DFT results

* interstitial boron at the metastable variant of the coincidence interface of θ-phase CuAl2(001) with Al termination and TaN(0001) with the WC structure and Ta termination, most stable interstitial site that displaces no host atom, one solute atom per 1.08 nm², matched at 3:15 surface cells, rotated by 15°, TaN strained by 0.1% and -3.7%: r2SCAN meta-GGA (remark: not checked against measurements; an idealized interface, with no sites tried inside the TaN; the clean interface may be only metastable) segregation energy referenced to an interstitial site in bulk CuAl2 (negative values favor segregation) -0.59 eV
* amorphous In-Zn mixed oxide with a molar In-to-Zn ratio of 5:1, In atom (bonded to 5 O and 1 H; to 5 O without the defect; 2.26 Å from the defect) at interstitial H (charge -1; as H on metal; nearest metals Zn at 1.7 Å, In at 1.9 Å, In at 2.3 Å, In at 3.1 Å and In at 3.4 Å): r2SCAN meta-GGA (remark: not checked against measurements; a learned potential made the glass; usually not the lowest form at this charge; without the cell's charged background, about 0.2 eV higher per unit of positive charge; with the core hole its sign may differ) initial-state contribution to the In 1s binding energy shift from the average over In atoms in the defect-free film 0.09 eV, In 1s binding energy shift in the initial-state approximation, relative to the same atom without the defect -0.21 eV
* Ga vacancy near the interface of an Al2SiO5 layer on a GaN(0001) substrate, GaN (0001) Ga-face against Al2SiO5, interface 1, 6.1 Å into GaN, site bonded to 4 N: TASK (remark: one site in one model; one charge is only metastable; the defect moves or rebonds away from this site; a broken-symmetry spin state; the same calculation in HSE06 missed its lab check) defect transition level (+2/+1) above E_V of GaN -0.02 eV
* Pca21 Hf0.5Zr0.5O2 with Se replacing 1.56% of the anions, stress-free, one Hf16Zr16O63Se SQS, homogeneous ferroelectric reversal along the tetragonal-mediated path: DFT-LDA (remark: the same calculation in r2SCAN+rVV10 missed its lab check; the tetragonal structure is distorted; real films switch at far lower fields) ideal coercive field from the steepest point of the switching energy profile, forward 17.7 MV/cm, intrinsic switching field from the maximum slope of the energy path, backward 16.0 MV/cm
* the reaction Ni(Me-amd)* → Ni* + Me-amd* on Si-terminated NiSi2(111) precovered with 15.6 Ni per nm², 1.15 nm² cell, Me-amd: N,N'-dimethylacetamidinate: rev-vdW-DF2 (remark: this method missed its lab check on clean surfaces' barriers; the saddle has no imaginary mode on a rigid slab) activation energy from the adsorbed reactant 0.48 eV, reverse barrier referenced to the products adsorbed separately 0.27 eV
* amorphous Ga-Zn mixed oxide with a molar Ga-to-Zn ratio of 1:2, Zn atom (bonded to 5 O; 3.62 Å from the defect) at an O vacancy holding one H (charge -1; as H on metal; the missing O was bonded to 1 Ga and 3 Zn; nearest metals Ga at 1.7 Å, Zn at 1.9 Å, Zn at 2.1 Å, Zn at 2.3 Å and Ga at 3.5 Å): r2SCAN meta-GGA (remark: such values missed their lab check; a learned potential made the glass; metals trap two of the electrons, and in HSE06 such forms are almost never as stable as charge +1) C_Q(⁶⁷Zn) -12.0 MHz, EFG tensor asymmetry 0.25
* tausonite (SrTiO3), Au-for-Ti substitution, using elemental reference phases for the atomic chemical potentials: rev-vdW-DF2 with HSE06 band edges (remark: not checked against measurements) E_form (E_F at midgap) 10.76 eV, thermodynamically stable charge state at E_F = E_VBM + E_g/2 1 e
* wurtzite-phase Al0.67Sc0.33N(0001) layer between two molybdenum (110) contacts held at the same potential, 8 cation planes thick, ordered alloy with zigzag chains of the rarer cation, bcc Mo strained to fit the film, abrupt single-domain model, with Ru in place of the metal of the electrode's first plane at its top interface, polarized toward the top interface: r2SCAN+rVV10 (remark: not checked against measurements; an electrode reconstructed) electric field across the film thickness (negative when opposing the polarisation) 1.4 MV/cm
* AlCl adsorbed on Al/Rh-terminated RhAl(110) precovered with 7.9 P per nm², 1.01 nm² cell: RPBE//rev-vdW-DF2 (remark: the same calculation in rev-vdW-DF2 missed its lab check on clean surfaces; the surface itself rearranges; the layer rearranges into a lower form than its reference; the search may have missed a lower arrangement of the layer) adsorption energy, with more negative values meaning stronger binding -1.59 eV, weakening of adsorption relative to the clean surface (positive if weaker) 1.08 eV
* La2O3 with an amorphous structure, reaction La-O + H2 → La-H + H-O of one molecule with one La-O bond, lowest identified by screening such bonds: r2SCAN+rVV10 (remark: barely checked against measurements; a learned potential made the glass; probably about 0.2 eV too low, to judge by coupled cluster on molecules; the search is unsure in glasses with a metal; not counting bonds whose product is barely a minimum; the attacked bond doesn't fully break) transition state energy E_TS (referenced to the free gas and pristine glass) 0.11 eV
* Ge [No. 227], Ti interstitial at the Lomer dislocation, Burgers vector 1/2⟨110⟩, line along ⟨110⟩, glide plane (001), core structure: 5/7 ring, one defect per 16.1 Å of line: r2SCAN meta-GGA (remark: the crystal between the cell's cores is strongly sheared) Ti nearest-neighbour distance at the dislocation core (q = +1) 2.64 Å, Löwdin atomic charge of Ti at the dislocation core (defect charge state +1) 0.85 e, Hirshfeld moment on the Ti atom at the dislocation core (q = +1) 0.93 μB, distance r from the core center, most stable site, charge state +1 1.6 Å, ΔV/V (Voronoi) of its most favorable site in the clean core (q = +1) 13.9 %
* amorphous In-Zn mixed oxide with a molar In-to-Zn ratio of 1:2, In atom (bonded to 6 O; 3.84 Å from the defect) at an O vacancy (charge 0; the missing O was bonded to 2 In and 2 Zn; nearest metals Zn at 2.1 Å, Zn at 2.2 Å, In at 2.3 Å, In at 2.6 Å and Zn at 3.3 Å): r2SCAN meta-GGA (remark: such values missed their lab check, which had only other elements; a learned potential made the glass) C_Q (e²qQ/h) of ¹¹⁵In 133 MHz, EFG tensor asymmetry 0.85
* interstitially incorporated C close to where the Al2O3 film meets the 4H-SiC(0001) substrate, 0.7 Å into the amorphous Al2O3 from interface 1, the Si face, (0001), of 4H-SiC against Al2O3, bonded to 1 C + 3 Si at charge +2, bonded to 4 Si at charge -2: TASK (remark: one site in one model; includes a wider rearrangement of the stack; the defect moves or rebonds away from this site; not converged with the cell's size; its depth differs with its charge; the same calculation in HSE06 missed its lab check) effective correlation energy U (negative for negative-U behavior), charge state 0 0.71 eV
* amorphous In-Ga-Zn oxide (In:Ga:Zn = 3:2:1), O atom (neighbours Ga at 1.83 Å (which has 4 O), Zn at 2.00 Å (5 O), In at 2.38 Å (6 O), In at 2.38 Å (5 O); 2.33 Å from the defect) at an O vacancy (charge +2; the missing O was bonded to 1 In, 1 Ga and 2 Zn; nearest metals Ga at 2.3 Å, Zn at 2.3 Å, Zn at 2.5 Å, In at 2.6 Å and Zn at 3.1 Å): r2SCAN meta-GGA (remark: such values missed their lab check; a learned potential made the glass; the sign means little, as η is near 1) ¹⁷O quadrupolar coupling constant C_Q 3.45 MHz, EFG tensor asymmetry 0.86
* HfC [No. 225], Na-for-Hf substitution: optB86b-vdW on r2SCAN geometries (remark: not checked against measurements) heat of solution of sodium (references: bulk Na and bulk Hf) 7.21 eV
* ZnTe [F-43m], Ge on Zn's site, in its lowest form at each charge: r2SCAN meta-GGA (remark: not checked against measurements) V_rel (q = +1, E_F = VBM) 15.0 Å3, V_rel (q = +1, E_F = CBM) 31.2 Å3, strain derivative of the defect formation energy, dE_f/dε, for biaxial tension in the (001) plane, q = +1, E_F at the VBM -43 meV/%, first derivative of the defect formation energy with respect to tensile strain, [110] uniaxial stress, q = +1, Fermi level pinned at the top of the valence band -21 meV/%
* beta-Ga2O3, S–vacancy defect pair (S_O–V_O), O sites with 3 Ga ligands, mean bond length 1.91 Å, and 4 Ga ligands, mean bond length 2.01 Å, net spin moment 0 μB when the charge is +2 and 1 μB when it is +1, metastable geometry at charge +1: DD-r2SCAN (remark: one charge is never the lowest (negative U); from an extrapolated curve; such barriers missed their lab check, and real ones can be far lower) height of the crossing point above the initial-state minimum in the configuration coordinate diagram, electron capture at q = +2 0.01 eV, electron capture barrier from Marcus theory (initial charge state +2) 0.03 eV
* sinoite (Si2N2O), N–N defect pair (N_O–N_O), charge state +1, total spin 1/2, point group approx. Cs: r2SCAN on HSE06 geometries total spin-up minus spin-down population of the N atoms 0.96 electrons, total spin-up minus spin-down population of the O atoms 0.01 electrons, total spin-up minus spin-down population of the Si atoms 0.03 electrons
* gaseous SbCl2(NEt2), name: dichloro(diethylamido)antimony: ωB97X-D3(BJ) Sb Hirshfeld charge 0.47 e, charge on each chlorine atom by Hirshfeld partitioning -0.19 e, NEt2 ligand charge (Hirshfeld) -0.07 e
* rutile SnO2 [No. 136], F–In defect pair (F_O–In_Sn), charge +1, spin 1/2, about Cs symmetry, nucleus: Sn with 6 O at 2.04 to 2.09 Å, 4.79 Å from the atom with the most spin, mean of 2 alike: PBEsol on HSE06 geometries atomic spin population (Voronoi partitioning) -0.001 electrons
* AlSb [F-43m], recoiling Al atom, bonded to 4 Sb, 144-atom cell at 0 K, kicked along [0.27 -0.77 1], 48° from pointing at a bonded neighbour, on a line that passes 1.1 Å from the Al atom 4.2 Å ahead: r2SCAN molecular dynamics (remark: not checked against measurements; from the kinematics of one head-on collision with a free atom) lowest H ion impact energy that can deliver the threshold recoil for any residual damage 68.6 eV, lowest He ion impact energy that can deliver the threshold recoil for any residual damage 21.2 eV, lowest B ion impact energy that can deliver the threshold recoil for any residual damage 11.7 eV, lowest F ion impact energy that can deliver the threshold recoil for any residual damage 9.82 eV, lowest Ar ion impact energy that can deliver the threshold recoil for any residual damage 9.89 eV, lowest As ion impact energy that can deliver the threshold recoil for any residual damage 12.2 eV
* the reaction Zr(CH3)2* → Zr(CH3)* + CH3* on Si-terminated ZrSi2(021) (axes c < a < b): rev-vdW-DF2 (remark: this method missed its lab check; the barrier may be too low, as DFT didn't follow the whole path) activation energy from the adsorbed reactant 0.28 eV
* NiSi [No. 62], pair of nitrogen atoms substituting for nickel in off-center positions, MnP-type host, 96-site simulation cell, actual pair spacing 3.08 Å vs 3.34 Å between lattice sites, 1 host atom adjacent to both, each N neighboring 3 Si and 1 Ni: PBEsol on rescaled r2SCAN geometries (remark: not checked against measurements; may include binding to the vacancy beside N; the interaction reaches far, so further shells and periodic images may matter) E_bind (> 0 attractive, < 0 repulsive) -0.377 eV
* gaseous Ta(OH)(OtBu)2, name: bis(tert-butoxo)(hydroxo)tantalum: ωB97M-V//ωB97X-D3(BJ) (remark: not checked against measurements; the ion is at best metastable) adiabatic electron affinity (EA_a) -0.33 eV
* initially unpassivated tantalum (110) surface with oxygen adsorbed to an areal density of 3.3 atoms/nm², 0.92 nm^2 surface supercell: r2SCAN+rVV10 (remark: this method missed its lab check on level shifts) WF 4.49 eV, work function change relative to the unmodified surface -0.46 eV
* WCl5 adsorbate on a tetragonal WSi2(112) slab with Si termination and a pre-existing Cl adlayer of 6.4 atoms nm⁻², cell cross-section 1.24 nm^2: r2SCAN+rVV10//rev-vdW-DF2 (remark: the same calculation in rev-vdW-DF2 missed its lab check on clean surfaces; the surface itself rearranges; the layer has a lower arrangement that the search missed; may include a further rebuilding of the surface) adsorption energy, with more negative values meaning stronger binding -0.67 eV
* diamond cubic Si [No. 227], C–In defect pair (C_Si–In_Si), total magnetization (μB): 1 for q = 0, 0 for q = -1: HISS (remark: such barriers missed their lab check, and real ones can be far lower) height of the crossing point above the initial-state minimum in the configuration coordinate diagram, electron capture at q = 0 1.29 eV
* freestanding GeO2 thin film with (001) surfaces and 6 cation layers derived from the orthorhombic α-PbO2-type structure (Pbcn), clean slab, indexed to a 4.3 × 5.3 × 4.8 Å bulk cell: r2SCAN+rVV10 (remark: not checked against measurements; the k-mesh can miss a band edge) EA (bulk band edge, mean of both faces) 6.30 eV
* a free-standing (101) film of 5 cation layers cut from tetragonal (P42/nmc) Hf0.5Zr0.5O2, indexed on a 3.6 × 3.6 × 5.2 Å cell, Hf and Zr in alternate planes, with 5 H2O taken up on each face per 45 Å² cell: r2SCAN+rVV10 (remark: not checked against measurements; it may have no barrier to the lower form; only metastable) total energy referenced to the bulk monoclinic (P21/c) crystal and isolated H2O molecules at T = 0 K -63.1 meV per cation, E − E_min (E_min: lowest energy found for this film) 15 meV per cation
* GaAs [No. 216], undissociated screw dislocation, Burgers vector 1/2⟨110⟩, line along ⟨110⟩, core structure: shuffle set, in the middle of a six-membered ring, dipole array with cores 20 Å apart: dielectric-dependent r2SCAN hybrid on r2SCAN geometries (remark: not checked against measurements) total dislocation energy per unit length, core plus elastic 0.869 eV/Å
* surface reaction N2H4* → NH2NH* + H* on the (0001) face of ruthenium at an initial methylcyclopentadienyl (MeCp) coverage of 1.9 nm⁻², cell cross-section 1.59 nm^2: harmonic transition-state theory on optB88-vdW//rev-vdW-DF2 (remark: the same calculation in rev-vdW-DF2 missed its lab check on clean surfaces' barriers; any barrier to entering the layer is left out) log10(s_r) at 300 °C, with s_r the reactive sticking coefficient without blocking by the layer 0.0
* H interstitial near the HfO2–Si(001) interface, 0.1 Å into the amorphous HfO2 from interface 2, the lower (001) face of Si against HfO2, bonded to 2 Si at charge +1, bonded to 1 Si at charge -1: HSE06 hybrid DFT (remark: one site in one model; this method missed its lab check) thermodynamic charge-state transition energy (+1/-1) from the top of the silicon valence band 0.43 eV, depth of the (+1/-1) transition level below the Si conduction band edge 0.70 eV, +1/-1 trap level above the valence band edge of amorphous HfO2 3.30 eV, E_CBM(a-HfO2) − ε(+1/-1) 2.26 eV